Calculated properties

Q: What does PBE0-D3(BJ) give for the gas-phase reaction Rh(allyl)(CO)2 → Rh(CO)2 + allyl (remark: not checked against measurements)?
A: The ΔH_diss(298 K) of the bond is 311.3 kJ/mol and the entropy of reaction, ΔS_rxn (T = 298 K, P = 1 bar) is 193 J/(mol K).

Task: estimate the scalar-relativistic ωB97M-V result for the isolated neutral Ti–Y diatomic system (lowest electronic state found, head-on collision, by centre-of-mass energy) (remark: not checked against measurements).
Answer: classical turning point at 1 eV 1.924 Å, classical turning point at 3 eV 1.767 Å, classical turning point at 10 eV 1.550 Å, classical turning point at 30 eV 1.320 Å, classical turning point at 100 eV 1.049 Å and classical turning point at 300 eV 0.810 Å

Task: estimate the rev-vdW-DF2//r2SCAN+rVV10 result for the reaction Hf(NO3)4 → Hf(NO3)3* + NO3* on a-TiO2 (4.1 OH/nm²) (1.46 nm² cell) (remark: r2SCAN+rVV10 missed its lab check on barriers; a lower path may exist; one patch of a glass that a learned potential made).
Answer: activation energy Ea referenced to the adsorbed state 0.73 eV and transition-state level, with the zero of energy at the separated reactants -0.70 eV

Q: What does PBEsol ΔSCF on r2SCAN+rVV10 geometries give for a C atom (bonded to O and Ni; one of 2 alike) of intact adsorbed Ni(CO)4 on clean NiAl(110) surface (coverage 1.08 per nm²) (remark: not checked against measurements; partly dissociated, with a bond stretched by over 18%; at best metastable, as a reacted form is lower)?
A: The C 1s core-electron binding energy shift (ΔCEBE) from the C with bonded neighbours O and Ni in Ni(CO)4 vapour, once the pre-adsorption work function is added to the surface value is -2.71 eV.

Task: estimate the one-shot HSE06 on r2SCAN+rVV10 orbitals and geometries result for a free-standing HfO2 slab (parent phase: antipolar orthorhombic Pbca, orientation: (201), cation layers: 8) (indexed on a 10.0 × 5.2 × 5.0 Å cell, bare) (remark: not checked against measurements; the k-mesh can miss a band edge).
Answer: electron affinity from the bulk CBM, averaged over both surfaces 1.13 eV

Task: estimate the B2GP-PLYP-D3(BJ)//ωB97X-D3(BJ) result for gaseous SnH2(SiH3) (name: dihydrido(silyl)tin) (remark: not checked against measurements).
Answer: vertical ionization energy 7.88 eV, ionization energy (adiabatic) 7.12 eV, vertical first electron affinity 1.40 eV, electron affinity E(optimized neutral) − E(optimized anion) 2.09 eV and VDE (anion) 2.67 eV

Task: estimate the RPBE//rev-vdW-DF2 result for CH3C(CH2)CH3(ads) on hex. MoSi2(10-11) (Si-term.) (remark: the same calculation in rev-vdW-DF2 missed its lab check).
Answer: E_ads (negative if bound) -0.40 eV and formation energy w.r.t. CH4(g) + H2(g) 3.28 eV

Q: What does HSE06 ΔSCF on r2SCAN geometries give for interstitial lithium in wurtzite gallium mononitride [P6_3mc, #186] (charge +1, atom: N with 1 Li at 1.95 Å and 4 Ga at 1.97 to 2.01 Å, 1.9 Å from the defect) (remark: such values missed their lab check)?
A: The N 1s binding energy shift with respect to the pristine bulk is 0.59 eV.

Q: What does HSE06 give for wurtzite GaN with 8.33% of the anions replaced by As (stress-free, Ga48N44As4 cell) (remark: this method missed its lab check)?
A: The calculated band gap (counting any defect levels) is 2.43 eV.

Q: What does r2SCAN+rVV10 give for the reaction MoO2Cl2 → MoO2Cl2* (between the inhibitors) at a full inhibitor layer of hexafluoroacetylacetone (enol) (bound by Hhfac → C5HO2F6* + ½ H2; 2.6 per nm²) on bare molybdenum(110) (1.54 nm² cell) (remark: not checked against measurements; the inhibitors move aside, over an unknown barrier; the top may be a constrained point on the way into the layer)?
A: The transition-state level, with the zero of energy at the separated reactants is 0.52 eV and the activation energy Ea referenced to the adsorbed state is 0.95 eV.

Q: What does r2SCAN molecular dynamics give for one impact of a neutral 12 eV He atom on bare Si(100), with buckled dimers (p(2×2)) (incident along the normal, on a line that passes 1.79 Å from Si at the top and 0.84 Å from Si 1.4 Å below the top, slab at 0 K, depths below the host's highest atom, negative above it) (remark: one trajectory, not a mean)?
A: The distance of the incident particle from the nearest target atom 18.8 fs into the simulation is 1.60 Å, the distance of the incident particle from the nearest target atom 22.6 fs into the simulation is 1.34 Å, the distance of the incident particle from the nearest target atom 28.7 fs into the simulation is 1.32 Å, the distance of the incident particle from the nearest target atom 35.2 fs into the simulation is 1.87 Å, the distance of the incident particle from the nearest target atom 41.9 fs into the simulation is 2.48 Å and the distance of the incident particle from the nearest target atom 48.2 fs into the simulation is 3.42 Å.

Task: estimate the B2GP-PLYP-D3(BJ)//ωB97X-D3(BJ) result for the gas-phase dissociative ionization e⁻ + SiMeF → SiF + CH3⁺ + 2 e⁻ (remark: not checked against measurements).
Answer: 0 K thermochemical threshold energy 12.90 eV